First-principles data

r2SCAN meta-GGA gives TaAl3 (space group I4/mmm) (D022 structure, under a constant hydrostatic pressure of 4 GPa, in tension along [100], other stresses relaxed, stress and strain counted from the hydrostatic state) (remark: past the first instability in r2SCAN) a distance between the Ta-Al neighbours that the load stretches most (at 13.8% tensile strain) of 3.025 Å, a distance between the Ta-Al neighbours that the load stretches most (at 14.6% tensile strain) of 3.039 Å, a distance between the Ta-Al neighbours that the load stretches most (at 15% tensile strain) of 3.047 Å, a distance between the Ta-Al neighbours that the load stretches most (at 15.6% tensile strain) of 3.060 Å, a distance between the Ta-Al neighbours that the load stretches most (at 16.2% tensile strain) of 3.080 Å and a distance between the Ta-Al neighbours that the load stretches most (at 17.5% tensile strain) of 3.149 Å.